Simulation summary

[vdW-DF] BaIn2Sb (P4mm), germanium-for-indium substitution (Ge_In), 1 out of 16: near-Fermi-level density of states (DOS, window half-width ≈ 0.4 eV) = 0.333 states/eV per atom